First-principles data

Calculations on Pd₂Hf in I4/mmm, no. 139 with PET-OMAD-S (machine-learned potential) yield a softest optical mode frequency at q = 0 (negative if unstable) of 130.8 cm⁻¹. With rVV10, we obtain for Cd₃GeI₈ in R-3m, no. 166 (-0.5% equibiaxial strain in (0001)) a softest optical mode frequency at q = 0 (negative if unstable) of 33.91 cm⁻¹.